Ru3Zn (space group P-6m2, No. 187) by DFT-r2SCAN -> volume 13.6 Å3/atom
ordered Al0.5In0.5P0.25As0.25Sb0.5 (space group Cm, No. 8) by r²SCAN+SOC -> volume 28.0 Å3/atom
Os2SnTi (space group Fm-3m, No. 225) by DFT-PBEsol -> volume 15.4 Å3/atom
CuIO6Sr (space group P312, No. 149), [1-100] axis strained uniaxially by +1.5% by DFT-PBEsol -> volume 13.6 Å3/atom
CdBe7S5Se3 (space group P3m1) by r²SCAN+SOC -> volume 16.7 Å3/atom
Se2Sr (space group C2/m, No. 12) by DFT-PBEsol -> volume 27.0 Å3/atom
AlAuCd2Se4 (space group I-42m, No. 121) by PET-MAD-S 1.6 (machine-learned potential) -> volume 26.4 Å3/atom
CuPd2Sn2 (space group C2/m, No. 12) by DFT-HSE06 -> volume 18.5 Å3/atom